First-principles data

When Rb2ReF6 (P-3m1) is calculated with PBE, the density is 4.844 g/cm³, the mean distance to the nearest neighbour is 2.218 Å, the lattice constant a is 6.156 Å, the lattice constant c is 4.921 Å and the mean distance from the Re site to its 6 nearest neighbours is 1.980 Å. When it is measured, a = 6.01, c = 4.77 Å (trigonal). When ordered Ga0.5Al0.5Sb (Cm, no. 8) is calculated with LDA, the density is 5.035 g/cm³, the mean distance to the nearest neighbour is 2.624 Å, the lattice constant a is 22.25 Å, the lattice constant b is 4.286 Å, the lattice constant c is 7.060 Å and the β of the conventional cell is 90.00 °. When rock-salt GeSe (Fm-3m) is calculated with PBEsol, the density is 5.850 g/cm³, the mean distance to the nearest neighbour is 2.781 Å, the lattice constant a is 5.563 Å and the mean distance from the Ge site to its 6 nearest neighbours is 2.781 Å. In experiments on it, a = 5.73 Å (high-temperature cubic B1). In experiments on GeSe (Pnma), the density is 5.6 g/cm³. We ran PBE on Ti (Im-3m, no. 229) and found that its density is 4.603 g/cm³, its mean distance to the nearest neighbour is 2.820 Å, its lattice constant a is 3.256 Å and its shortest distance from Ti to another atom is 2.820 Å. Measurements on it find a density of 4.35 g/cm³ (β, bcc, high-temperature phase) and a = 3.307 Å (beta, bcc (W type), above 900 C). When ErVO3 (erbium vanadium oxide) (Pm-3m, no. 221) is calculated with PBEsol, the density is 8.254 g/cm³, the mean distance to the nearest neighbour is 2.041 Å, the lattice constant a is 3.769 Å and the mean distance from the Er site to its 12 nearest neighbours is 2.665 Å. When GaAlNAs (Pmm2) is calculated with PBEsol, the density is 4.807 g/cm³, the mean distance to the nearest neighbour is 2.092 Å, the lattice constant a is 3.501 Å, the lattice constant b is 3.626 Å, the lattice constant c is 5.052 Å and the mean distance from the As site to its 4 nearest neighbours is 2.378 Å. When TiMoN (titanium molybdenum nitride) (P3m1, no. 156) is calculated with PBEsol, the density is 7.304 g/cm³, the mean distance to the nearest neighbour is 2.067 Å, the lattice constant a is 2.993 Å, the lattice constant c is 4.625 Å and the mean distance from the Mo site to its 3 nearest neighbours is 2.097 Å. We ran PBEsol on WCo2 intermetallic (I4/mmm, no. 139) (remark: doubtful) and found that its density is 13.98 g/cm³. When ordered Na0.5Li0.5ScHf2O6 (Pm, no. 6) is calculated with r²SCAN, the density is 7.310 g/cm³, the mean distance to the nearest neighbour is 2.041 Å, the lattice constant a is 5.327 Å, the lattice constant b is 7.752 Å, the lattice constant c is 5.643 Å and the β of the conventional cell is 90.48 °. We ran PBE+D3(BJ) on ordered GaSe0.5S0.5 (P-6m2, no. 187) (remark: doubtful) and found that its density is 4.527 g/cm³. We ran PBEsol on Na2BiSbTe4 (C2/m, no. 12) and found that its density is 5.853 g/cm³, its mean distance to the nearest neighbour is 3.109 Å, its lattice constant a is 15.24 Å, its lattice constant b is 4.401 Å, its lattice constant c is 7.611 Å and its β of the conventional cell is 99.55 °. When HfWCN (P3m1) is calculated with PBEsol, the density is 14.97 g/cm³, the mean distance to the nearest neighbour is 2.183 Å, the lattice constant a is 2.994 Å, the lattice constant c is 5.550 Å and the mean distance from the W site to its 6 nearest neighbours is 2.163 Å. When Fe2B (iron boride) (I4/mcm, no. 140) is calculated with PBEsol, the density is 7.866 g/cm³, the mean distance to the nearest neighbour is 2.115 Å, the lattice constant a is 4.987 Å, the lattice constant c is 4.159 Å and the mean distance from the Fe site to its 15 nearest neighbours is 2.454 Å. In the lab, Fe2B (I4/mcm) shows a density of 7.43 g/cm³ and a = 5.1, c = 4.24 Å (CuAl2 type (C16)). We ran PBE on Mn2NiAuBi2 intermetallic (R3m, no. 160) and found that its density is 10.12 g/cm³, its mean distance to the nearest neighbour is 2.662 Å, its lattice constant a is 4.474 Å, its lattice constant c is 22.25 Å and its mean distance from the Bi site to its first shell of neighbours is 2.911 Å. We ran PBEsol on ordered Sn0.5Si0.5O2 (I41/amd, no. 141) and found that its density is 5.459 g/cm³, its mean distance to the nearest neighbour is 1.712 Å, its lattice constant a is 6.495 Å, its lattice constant c is 6.080 Å and its mean distance from the Sn site to its 8 nearest neighbours is 2.180 Å. We ran PBE on Pb5ZnS4Se2 (C2/m) and found that its density is 6.982 g/cm³, its mean distance to the nearest neighbour is 2.699 Å, its lattice constant a is 22.07 Å, its lattice constant b is 4.314 Å, its lattice constant c is 7.239 Å and its β of the conventional cell is 106.7 °.